DFT results

Q: What does r2SCAN+rVV10 give for Ruddlesden-Popper Ba2ZrO4 [I4/mmm]?
A: The net magnetization is 0.0 Bohr magnetons per atom.